First-principles data

Task: estimate the r2SCAN+rVV10 result for MoTcTe2 in P-6 (remark: the magnetic order is undecided).
Answer: magnetic moment 0.00 μB per atom

Q: What does r2SCAN+rVV10 give for Na3SeF in Pm-3m?
A: The magnetic moment is 0.00 μB per atom.

Task: estimate the r2SCAN+rVV10 result for TlTe2 in C2/c.
Answer: magnetic moment 0.00 μB per atom

Task: estimate the r²SCAN result for LiGa3O2F6 in P-3m1.
Answer: magnetic moment 0.00 μB per atom

Q: What does r²SCAN give for Ta2VC2 in R-3m?
A: The magnetic moment is 0.00 μB per atom.

Task: estimate the r²SCAN result for BaHg2Tl2 in I4/mmm.
Answer: magnetic moment 0.00 μB per atom

Task: estimate the r²SCAN result for Li2BeH4 (lithium tetrahydroberyllate) in I-4.
Answer: magnetic moment 0.00 μB per atom

Q: What does r2SCAN+rVV10 give for Ga2TaN2 in P6_3/mmc (remark: the magnetic order is undecided)?
A: The magnetic moment is 0.11 μB per atom.

Task: estimate the r2SCAN+rVV10 result for PtO2 (platinum dioxide) in R-3m.
Answer: magnetic moment 0.00 μB per atom

Q: What does r²SCAN give for NaHCl2 in Pnnm?
A: The magnetic moment is 0.00 μB per atom.

Q: What does r²SCAN give for Na2Li(NO3)3 in Cc?
A: The magnetic moment is 0.00 μB per atom.

Task: estimate the r2SCAN+rVV10 result for TlInPo in P-3m1.
Answer: magnetic moment 0.00 μB per atom

Task: estimate the r²SCAN result for CsSbB2O6 in Pna2_1.
Answer: magnetic moment 0.00 μB per atom

Task: estimate the r²SCAN result for DyPd2Sn in P63/mmc (remark: 4f moments left out).
Answer: magnetic moment 0.00 μB per atom

Q: What does r2SCAN+rVV10 give for KMgBr3 in Cmcm?
A: The magnetic moment is 0.00 μB per atom.

Task: estimate the r²SCAN result for BaPdH2 in P42/mmc.
Answer: magnetic moment 0.00 μB per atom